{"compound": "tetragonal La2O", "space_group": "#123", "method": "r2SCAN", "room-temperature resistivity [micro-ohm cm]": 58}